{"compound": "elementary step (CH₃)₂NNH₂* → N(CH₃)₂* + NH₂* on Ir(111) at an F precoverage of 11.6 nm⁻²", "system": "1.03 nm² cell", "method": "optB88-vdW//rev-vdW-DF2", "remark": "the same calculation in rev-vdW-DF2 missed its lab check on clean surfaces' barriers; any barrier to entering the layer is left out", "saddle-point energy with respect to the gaseous reactant [eV]": -3.23}